{"compound": "NaCuS", "space_group": "Fddd, no. 70", "method": "r2SCAN", "volume per atom [Å3/atom]": 20.6}